Simulation summary

r²SCAN predicts that V_O defect in amorphous InGaZnO4 with a low density of 5.24 g/cm³ (remark: a learned potential made the glass; not checked against measurements; the RPA puts such levels lower in energy) has a standard deviation over samples of the transition level (+2/0, between each charge's most stable site) of 0.12 eV.